Simulation summary

CdZnS2 (11-20) (space group P3m1), film thickness 7.9 Å by DFT-PBE → EA 4.06 eV
Hg2SeTe (11-20) (space group P3m1), film thickness 9.1 Å by DFT-r2SCAN → EA 4.57 eV
CaZn2Sb2 (space group P-3m1), Si at the Sb position, sublattice concentration 1/12 by DFT-PBEsol → unit-cell edge length a 4.375 Å, lattice constant c 7.337 Å, average distance from the dopant site to its 4 nearest neighbors 2.449 Å, relative change in volume per atom -2.044 %
cubic Rb2PtI6 (111), film thickness 19.3 Å by DFT (LDA) → EA 5.16 eV